DFT results

| compound | space group | system | method | remark | result |
|---|---|---|---|---|---|
| Mg4CdTe5 | Cm | - | HSE06+D3 | - | computed least direct gap 3.07 eV; computed band gap with spin-orbit coupling 2.79 eV; density 4.36 g/cm³; energy above competing phases 56 meV/atom |
| Hg2Ag5CuPd8 | I4/mmm | - | r²SCAN | - | volume 16.1 Å³ per atom |
| Bi3La2Ba3(0001) surface | P63/mcm | - | r²SCAN | on the first side of (0001), nearest to Ba | energy of CH4's fragments side by side in r2SCAN -1.09 eV |
| ZnCu8Ca7O16 | P-4m2 | - | HSE06 | - | volume 11.7 Å³ per atom |
| InNi3C | Cmcm | - | r²SCAN | - | volume 12.1 Å³ per atom |
| Ga6InNi8Nb(110) surface | Pm-3m | - | r²SCAN | on the NbNi4InGa2 side of (110), C next to Nb, H to Nb and Ni | barrier to splitting gaseous CH4 in r2SCAN 0.41 eV; barrier to splitting adsorbed CH4 in r2SCAN 0.71 eV; transition-state energy for splitting CH4 in r2SCAN 0.41 eV; energy of CH4's fragments side by side in r2SCAN -0.04 eV |
| RhEr2Si2B(001) surface | Fddd | - | r2SCAN+rVV10 | - | surface energy 2.02 J/m² |
| AgBa2Li2AsTe2 | P63/mmc | - | r2SCAN+rVV10 | - | density 5.14 g/cm³; energy above competing phases 27 meV/atom; cohesive energy 3.68 eV/atom |
| KLa4AlTiTa4O20 | P-1 | (001) surface | r²SCAN | may be polar | surface energy 0.52 J/m² |
| Al7InMn3SrTe16 | P1 | - | HSE06 | - | largest atomic moment 4.53 μB; magnetisation 0.00 T |
| Cd6Ag8Pt3Ba2(10-11) surface | R-3m | - | r²SCAN | - | surface energy 0.76 J/m² |
| Al3Na4Ge3HO12 | P-43n | - | r²SCAN | - | bulk modulus 45 GPa |
| AgHfTe | P4/nmm | - | r²SCAN | - | density 10.38 g/cm³; energy above competing phases 275 meV/atom; cohesive energy 4.12 eV/atom; states at Fermi level 0.73 per eV per atom |
| LiTlCd2Se4 | I-42m | - | r2SCAN+rVV10 | - | bulk modulus 41 GPa |
| Ga2Ta3C2(0001) surface | R-3m | - | r²SCAN | - | surface energy 1.32 J/m² |
| Zr3SeS(001) surface | P4/nmm | - | r2SCAN+D4 | - | surface energy 0.18 J/m² |
| NiZrSb | Pnma | - | r²SCAN | - | shear modulus 59 GPa; Young's modulus 156 GPa |
| Hf7SnO16 | P1 | - | HSE06 | - | computed band gap 5.16 eV |
| CsSc3HfGeN3 | Cmcm | - | PBEsol | - | bulk modulus 38 GPa |
| Ti3O3N2 | C2/c | - | HSE06 | - | computed band gap 1.99 eV |
| La6Pd16Al7 | Fm-3m | interstitial H | r²SCAN | - | binding energy of one added H atom 1.27 eV; volume that one added H atom takes up -0.7 Å³; change of the cell's net moment with one H atom added -1.05 μB |
| Mn5Ni2O12 | P2/m | - | r2SCAN+U | - | formation energy -1.67 eV per atom |
| Y2Pt4GaPb | P-3m1 | (0001) surface | PBEsol | - | surface energy 1.22 J/m² |
| Sb2SiO5 | Cmc21 | - | HSEsol | - | formation energy -1.89 eV per atom |